Calculations on Ce$_2$ZrS$_5$ [Pnma] with r²SCAN yield an average Ce Bader charge of 1.89 e, an average Zr Bader charge of 2.19 e and an average S Bader charge of -1.19 e.

Calculations on PbGaNpCl$_6$ [P-31c] with r2SCAN+U yield an average Pb Bader charge of 1.34 e, an average Ga Bader charge of 0.80 e, an average Np Bader charge of 2.11 e and an average Cl Bader charge of -0.71 e.

Calculations on NaTl$_3$Cl$_6$ [P2$_1$/c] with r2SCAN+rVV10 yield an average Na Bader charge of 0.88 e, an average Tl Bader charge of 0.99 e and an average Cl Bader charge of -0.64 e.

With r²SCAN, we obtain for SrNiPtGe2 [I-4m2] an average Sr Bader charge of 1.41 e, an average Ni Bader charge of -0.14 e, an average Pt Bader charge of -1.05 e and an average Ge Bader charge of -0.11 e.

Calculations on Ba$_2$NiPt$_4$Sn$_3$ [P-4m2] with r²SCAN yield an average Ba Bader charge of 1.31 e, an average Ni Bader charge of 0.16 e, an average Pt Bader charge of -1.11 e and an average Sn Bader charge of 0.56 e.

Calculations on Hf2SnN MAX phase [P63/mmc] with r²SCAN yield an average Hf Bader charge of 1.50 e, an average Sn Bader charge of -1.00 e and an average N Bader charge of -2.01 e.

With r²SCAN, we obtain for SrCaGa2Al2 [P-3m1] an average Sr Bader charge of 1.37 e, an average Ca Bader charge of 1.40 e, an average Ga Bader charge of -2.09 e and an average Al Bader charge of 0.71 e.

With r²SCAN, we obtain for Mg$_2$Rh$_5$GeSi$_2$ [P4/mbm] an average Mg Bader charge of 1.65 e, an average Rh Bader charge of -1.03 e, an average Ge Bader charge of 0.23 e and an average Si Bader charge of 0.80 e.

With r2SCAN+rVV10, we obtain for C$_{17}$H$_{19}$ClN$_2$S [Pc] an average C Bader charge of 0.05 e, an average H Bader charge of 0.12 e, an average N Bader charge of -1.31 e, an average S Bader charge of 0.18 e and an average Cl Bader charge of -0.77 e.

With r²SCAN, we obtain for Na$_3$MnCr$_3$Se$_8$ [R-3m] an average Na Bader charge of 0.85 e, an average Mn Bader charge of 1.19 e, an average Cr Bader charge of 1.29 e and an average Se Bader charge of -0.95 e.

With r²SCAN, we obtain for K2Li3GaO4 [P21/c] an average K Bader charge of 0.81 e, an average Li Bader charge of 0.88 e, an average Ga Bader charge of 1.78 e and an average O Bader charge of -1.51 e.

Calculations on Sc$_2$Ga$_2$Sn [P4/mbm] with r²SCAN yield an average Sc Bader charge of 1.46 e, an average Ga Bader charge of -1.14 e and an average Sn Bader charge of -0.65 e.

With r2SCAN+rVV10, we obtain for Sr$_8$AgBi$_5$ [I-4] an average Sr Bader charge of 1.36 e, an average Ag Bader charge of -1.02 e and an average Bi Bader charge of -1.97 e.

Calculations on InGeTe [R-3m] with r2SCAN+rVV10 yield an average In Bader charge of 0.66 e, an average Ge Bader charge of -0.10 e and an average Te Bader charge of -0.56 e.

With r²SCAN, we obtain for CoNiGa$_2$ [P4/mmm] an average Co Bader charge of -0.32 e, an average Ni Bader charge of -0.34 e and an average Ga Bader charge of 0.33 e.

With r²SCAN, we obtain for Ta$_5$Al$_2$Sn [Fmmm] an average Ta Bader charge of 0.21 e, an average Al Bader charge of -0.04 e and an average Sn Bader charge of -0.96 e.

Calculations on CaMoNiP2 [I-4m2] with r²SCAN yield an average Ca Bader charge of 1.45 e, an average Mo Bader charge of 0.64 e, an average Ni Bader charge of -0.01 e and an average P Bader charge of -1.04 e.

With r2SCAN+U, we obtain for NiNpMoO$_6$ [P-31c] an average Ni Bader charge of 1.32 e, an average Np Bader charge of 2.80 e, an average Mo Bader charge of 2.48 e and an average O Bader charge of -1.10 e.

Calculations on SrPtCuIn$_5$ [Imm2] with r²SCAN yield an average Sr Bader charge of 1.42 e, an average Pt Bader charge of -1.42 e, an average Cu Bader charge of -0.55 e and an average In Bader charge of 0.11 e.

With r2SCAN+rVV10, we obtain for C11H11N3S2 [P-1] an average C Bader charge of 0.20 e, an average H Bader charge of 0.14 e, an average N Bader charge of -1.32 e and an average S Bader charge of 0.11 e.

With r²SCAN, we obtain for Sc$_5$Mg$_2$RuRh$_2$ [P4/mbm] an average Sc Bader charge of 1.37 e, an average Mg Bader charge of 0.64 e, an average Ru Bader charge of -2.75 e and an average Rh Bader charge of -2.70 e.

Calculations on GaSnBr5 [Cc] with r2SCAN+rVV10 yield an average Ga Bader charge of 1.40 e, an average Sn Bader charge of 1.19 e and an average Br Bader charge of -0.52 e.

With r²SCAN, we obtain for Tm$_2$Ni$_2$In [Cmmm] an average Tm Bader charge of 1.48 e, an average Ni Bader charge of -1.06 e and an average In Bader charge of -0.84 e.

Calculations on Ni$_3$PtAl$_4$ [P4/mmm] with r²SCAN yield an average Ni Bader charge of -1.85 e, an average Pt Bader charge of -2.10 e and an average Al Bader charge of 1.91 e.